Compound & Symmetry & Theory & Result \\
\hline
MnZn5 & Cmmm & r²SCAN & electrons per atom (filled shells, Mn 3d) 5.9; band centre from the Fermi level (filled shells, Mn 3d) -2.83 eV; electrons per atom (filled shells, Zn 3d) 10; band centre from the Fermi level (filled shells, Zn 3d) -7.81 eV \\
Ba4MnPu3O12 & Fmm2 & r²SCAN & electron mass (along b) 23 m_e; electron mass (along a) 24 m_e \\
VGaAl2 & I4/mmm & r²SCAN & wavelength (dip in reflectance) 390 nm; reflectance (dip in reflectance) 50 % \\
RbTlFe2Cl8 & C2/m & r2SCAN+U+rVV10 & mean spins with what they induce (Fe) 5 μB \\